r2SCAN+rVV10 predicts that Ba2LaN2 (C2/m) has a theoretical band gap of 0.00 eV.
r2SCAN gives PtNi2Cu3(0001) (R-3m) (slab thickness = 18.8 Å) a theoretical band gap of 0.00 eV.
HSE06 predicts that PdFe2Cu2Ni2 (P-1) has a theoretical band gap of 0.00 eV.
HSE12s predicts that KPF6 (R-3) has a theoretical band gap of 10.78 eV.